the gas-phase oxidative addition MoI4 + CH4 → MoH(CH3)I4 by transition-state theory with Eckart tunneling on ωB97M-V//ωB97X-D3(BJ) (remark: this method missed its lab check on rates; needs a change of spin, so may be far slower; may be far slower at low pressure; a path in another spin may be far faster) -> log10 of the singlet-channel high-pressure limiting rate coefficient in cm³ molecule⁻¹ s⁻¹ at 100 °C -43.9, log10 of the singlet-channel high-pressure limiting rate coefficient in cm³ molecule⁻¹ s⁻¹ at 200 °C -37.3, log10 of the singlet-channel high-pressure limiting rate coefficient in cm³ molecule⁻¹ s⁻¹ at 300 °C -32.9, log10 of the singlet-channel high-pressure limiting rate coefficient in cm³ molecule⁻¹ s⁻¹ at 400 °C -29.8
RuH2(PF3)3 + CH3CH2I → RuH2(C2H5)I(PF3)3 (gas phase, oxidative addition) by transition-state theory with Eckart tunneling on ωB97M-V//ωB97X-D3(BJ) (remark: this method missed its lab check on rates; may be far slower at low pressure; backside and radical paths weren't searched) -> log10 of the high-pressure-limit rate constant (cm³ molecule⁻¹ s⁻¹) at 100 °C -26.7, log10 of the high-pressure-limit rate constant (cm³ molecule⁻¹ s⁻¹) at 200 °C -24.5, log10 of the high-pressure-limit rate constant (cm³ molecule⁻¹ s⁻¹) at 300 °C -23.0, log10 of the high-pressure-limit rate constant (cm³ molecule⁻¹ s⁻¹) at 400 °C -22.0
gas-phase protolysis Pt(CH3)2Cp(OH) + H2O → Pt(CH3)Cp(OH)2 + CH4 by transition-state theory with Eckart tunneling on r2SCAN-D4//ωB97X-D3(BJ) (remark: the same calculation in ωB97M-V missed its lab check on rates; part of the path wasn't followed, so the barrier may be higher) -> log10 of the high-pressure-limit rate constant (cm³ molecule⁻¹ s⁻¹) at 100 °C -34.1, log10 of the high-pressure-limit rate constant (cm³ molecule⁻¹ s⁻¹) at 200 °C -29.9, log10 of the high-pressure-limit rate constant (cm³ molecule⁻¹ s⁻¹) at 300 °C -27.1, log10 of the high-pressure-limit rate constant (cm³ molecule⁻¹ s⁻¹) at 400 °C -25.0
gas-phase formation of MoOCl2F2 and HCl from MoOCl3F and HF by protonolysis by transition-state theory with Eckart tunneling on ωB97M-V//ωB97X-D3(BJ) (remark: this method missed its lab check on rates) -> log10 of the high-pressure-limit rate constant (cm³ molecule⁻¹ s⁻¹) at 100 °C -17.0, log10 of the high-pressure-limit rate constant (cm³ molecule⁻¹ s⁻¹) at 200 °C -16.3, log10 of the high-pressure-limit rate constant (cm³ molecule⁻¹ s⁻¹) at 300 °C -15.7, log10 of the high-pressure-limit rate constant (cm³ molecule⁻¹ s⁻¹) at 400 °C -15.3
gas-phase ligand exchange between WOF4 and In(CH3)3 to form WO(CH3)F3 and In(CH3)2F by transition-state theory with Eckart tunneling on PW6B95-D3(BJ)//ωB97X-D3(BJ) (remark: not checked against measurements) -> log10 of the high-pressure-limit rate constant (cm³ molecule⁻¹ s⁻¹) at 100 °C -16.2, log10 of the high-pressure-limit rate constant (cm³ molecule⁻¹ s⁻¹) at 200 °C -16.0, log10 of the high-pressure-limit rate constant (cm³ molecule⁻¹ s⁻¹) at 300 °C -15.8, log10 of the high-pressure-limit rate constant (cm³ molecule⁻¹ s⁻¹) at 400 °C -15.6
the gas-phase abstraction Cu(P(CH3)3)(acac) + O → Cu(CH3C(O)CHC(CH2)O)(P(CH3)3) + OH, acac: acetylacetonate by transition-state theory with Eckart tunneling on PW6B95-D3(BJ)//ωB97X-D3(BJ) (remark: not checked against measurements; overstated, as the saddle lies below the reactants; the pair may be trapped as a complex) -> log10 of the high-pressure-limit rate constant (cm³ molecule⁻¹ s⁻¹) at 100 °C -9.2, log10 of the high-pressure-limit rate constant (cm³ molecule⁻¹ s⁻¹) at 200 °C -9.2, log10 of the high-pressure-limit rate constant (cm³ molecule⁻¹ s⁻¹) at 300 °C -9.5, log10 of the high-pressure-limit rate constant (cm³ molecule⁻¹ s⁻¹) at 400 °C -9.8
gas-phase formation of GeH3PH2 and H2 from GeH4 and PH3 by protonolysis by transition-state theory with Eckart tunneling on ωB97M-V//ωB97X-D3(BJ) (remark: this method missed its lab check on rates) -> log10 of the high-pressure-limit rate constant (cm³ molecule⁻¹ s⁻¹) at 100 °C -47.5, log10 of the high-pressure-limit rate constant (cm³ molecule⁻¹ s⁻¹) at 200 °C -40.4, log10 of the high-pressure-limit rate constant (cm³ molecule⁻¹ s⁻¹) at 300 °C -35.5, log10 of the high-pressure-limit rate constant (cm³ molecule⁻¹ s⁻¹) at 400 °C -31.9
gas-phase formation of AlF3 and CH4 from Al(CH3)F2 and HF by protonolysis by transition-state theory with Eckart tunneling on PW6B95-D3(BJ)//ωB97X-D3(BJ) (remark: the same calculation in ωB97M-V missed its lab check on rates; overstated, as the saddle lies below the reactants) -> log10 of the high-pressure-limit rate constant (cm³ molecule⁻¹ s⁻¹) at 100 °C -10.8, log10 of the high-pressure-limit rate constant (cm³ molecule⁻¹ s⁻¹) at 200 °C -11.3, log10 of the high-pressure-limit rate constant (cm³ molecule⁻¹ s⁻¹) at 300 °C -11.5, log10 of the high-pressure-limit rate constant (cm³ molecule⁻¹ s⁻¹) at 400 °C -11.7